DFT results

compound, space group, system, functional, remark, result
LaCuSe2, C2/m, -, DFT (r2SCAN), -, formation energy -1.5 eV per atom
K2GeF2Cl4, "I4/mmm, #139", -, DFT (r2SCAN), doubtful, hole mass (harmonic mean over directions) 1.335 m_e
Hg2SnGeAs4, "I-42m, #121", -, hybrid DFT (HSE06), -, volume 27 Å³ per atom
Pt3Se4S2, "C2/m, #12", -, rVV10, -, shear modulus (Hill average) 31.10 GPa; Young's modulus (Hill average) 77.87 GPa; highest zone-centre vibration of the computed cell 290.7 cm⁻¹; Poisson's ratio (Hill average) 0.252
SnSeS4, "P2/m, #10", 2 GPa, optB88-vdW, -, lowest optical phonon at the zone centre (negative if imaginary) 77.41 cm⁻¹
BaY2O4, "Fd-3m, #227", -, DFT (r2SCAN), -, hole mass (harmonic mean over directions) 1.434 m_e
Rb2CdCl2Br2, "I4/mmm, #139", -, WC, doubtful, hole mass (harmonic mean over directions) 2.063 m_e
Au3Zn2Al, "Cmmm, #65", -, DFT (r2SCAN), doubtful: two programs disagree under PBEsol, lattice constant a 4.493 Å; lattice constant b 13.50 Å; lattice constant c 3.113 Å